First-principles data

When vacancy-mediated migration of Bi in Al3Ti [#139] (on Al's site, paired with a vacancy of Al) is calculated with PBEsol on r²SCAN geometries (remark: not checked against measurements), the solute–vacancy binding enthalpy at 0 K (positive when the pair is bound) is 0.48 eV.
When vacancy-mediated migration of Cd in TaC [#225] (on C's site, paired with a vacancy of C) is calculated with DFT (r2SCAN) (remark: not checked against measurements), the solute–vacancy binding enthalpy at 0 K (positive when the pair is bound) is 0.11 eV.
When vacancy-mediated migration of Ir in AlSc [#221] (on Al's site, paired with a vacancy of Al) is calculated with optB86b-vdW on r²SCAN geometries (remark: not checked against measurements), the solute–vacancy binding enthalpy at 0 K (positive when the pair is bound) is 0.30 eV.
We ran optB86b-vdW on r²SCAN geometries on vacancy-mediated migration of Li in TaN [#187] (on Ta's site, paired with a vacancy of Ta) (remark: not checked against measurements; a structure wasn't relaxed in its final electronic state) and found that its solute–vacancy binding enthalpy at 0 K (positive when the pair is bound) is 0.71 eV.
When vacancy-mediated migration of Li in AlRh [#221] (on Rh's site, paired with a vacancy of Rh) is calculated with RPBE on r²SCAN geometries (remark: not checked against measurements), the solute–vacancy binding enthalpy at 0 K (positive when the pair is bound) is 0.06 eV.
We ran DFT (r2SCAN) on vacancy-mediated migration of Ta in Al3Ru2 [#139] (on Al's site, paired with a vacancy of Al) (remark: not checked against measurements; a lower, disordered structure isn't counted) and found that its solute–vacancy binding enthalpy at 0 K (positive when the pair is bound) is 0.07 eV.
When vacancy-mediated migration of Zn in ZrSi2 [#63] (on Si's site, paired with a vacancy of Si, axes c < a < b) is calculated with DFT (r2SCAN) (remark: not checked against measurements), the solute–vacancy binding enthalpy at 0 K (positive when the pair is bound) is -0.19 eV.
When vacancy-mediated migration of Cr in Al3Ni2 [#164] (on Ni's site, paired with a vacancy of Ni) is calculated with optB86b-vdW on r²SCAN geometries (remark: not checked against measurements), the solute–vacancy binding enthalpy at 0 K (positive when the pair is bound) is 0.40 eV.
When vacancy-mediated migration of Cr in Ta2C [#164] (on Ta's site, paired with a vacancy of Ta) is calculated with optB86b-vdW on r²SCAN geometries (remark: not checked against measurements), the solute–vacancy binding enthalpy at 0 K (positive when the pair is bound) is 0.13 eV.
When vacancy-mediated migration of Ge in MoN [#62] (on Mo's site, paired with a vacancy of Mo, axes b < c < a) is calculated with PBEsol on r²SCAN geometries (remark: not checked against measurements; the perfect host can distort, which makes this less sure; a structure wasn't relaxed in its final electronic state), the solute–vacancy binding enthalpy at 0 K (positive when the pair is bound) is 0.77 eV.
We ran RPBE on r²SCAN geometries on vacancy-mediated migration of Ni in RuSi [#221] (on Ru's site, paired with a vacancy of Ru) (remark: not checked against measurements) and found that its solute–vacancy binding enthalpy at 0 K (positive when the pair is bound) is 0.24 eV.
When Be migration by the vacancy mechanism in IrSi [Pnma] (on Si's site, paired with a vacancy of Si, axes b < a < c) is calculated with PBEsol on r²SCAN geometries (remark: not checked against measurements), the solute–vacancy binding enthalpy at 0 K (positive when the pair is bound) is 0.02 eV.
When vacancy-mediated migration of Cd in Ti5Si3 [#193] (on Ti's site, paired with a vacancy of Ti) is calculated with DFT (r2SCAN) (remark: not checked against measurements), the solute–vacancy binding enthalpy at 0 K (positive when the pair is bound) is 0.26 eV.
We ran DFT (r2SCAN) on Bi migration by the vacancy mechanism in NiSi2 [Fm-3m] (on Si's site, paired with a vacancy of Si) (remark: not checked against measurements) and found that its solute–vacancy binding enthalpy at 0 K (positive when the pair is bound) is 0.94 eV.
When vacancy-mediated migration of Bi in MoC [#187] (on C's site, paired with a vacancy of C) is calculated with DFT (r2SCAN) (remark: not checked against measurements), the solute–vacancy binding enthalpy at 0 K (positive when the pair is bound) is 0.49 eV.
We ran RPBE on r²SCAN geometries on Sc migration by the vacancy mechanism in TiSi [Pnma] (on Ti's site, paired with a vacancy of Ti, axes b < c < a) (remark: not checked against measurements) and found that its solute–vacancy binding enthalpy at 0 K (positive when the pair is bound) is 0.01 eV.
We ran PBEsol on r²SCAN geometries on vacancy-mediated migration of Li in TaB2 [#191] (on Ta's site, paired with a vacancy of Ta) (remark: not checked against measurements) and found that its solute–vacancy binding enthalpy at 0 K (positive when the pair is bound) is -0.01 eV.
We ran DFT (r2SCAN) on Li migration by the vacancy mechanism in Ni3Si [Pm-3m] (on Ni's site, paired with a vacancy of Ni) (remark: not checked against measurements) and found that its solute–vacancy binding enthalpy at 0 K (positive when the pair is bound) is 0.05 eV.
We ran DFT (r2SCAN) on vacancy-mediated migration of Bi in AlNi [#221] (starting from Bi on Ni's site and a vacancy of Ni, whose lowest pair has Bi moved to Al's site) (remark: not checked against measurements; may not be converged with the cell's size; the host rearranges differently round the pair and the lone vacancy) and found that its solute–vacancy binding enthalpy at 0 K (positive when the pair is bound) is 0.84 eV.
When vacancy-mediated migration of Hf in TaSi2 [#180] (on Ta's site, paired with a vacancy of Ta) is calculated with optB86b-vdW on r²SCAN geometries (remark: not checked against measurements), the solute–vacancy binding enthalpy at 0 K (positive when the pair is bound) is 0.10 eV.
We ran PBEsol on r²SCAN geometries on vacancy-mediated migration of Re in Al3Nb [#139] (starting from Re on Al's site and a vacancy of Al, whose lowest pair has Re moved to Nb's site) (remark: not checked against measurements; the host rearranges differently round the pair and the lone vacancy) and found that its solute–vacancy binding enthalpy at 0 K (positive when the pair is bound) is 0.75 eV.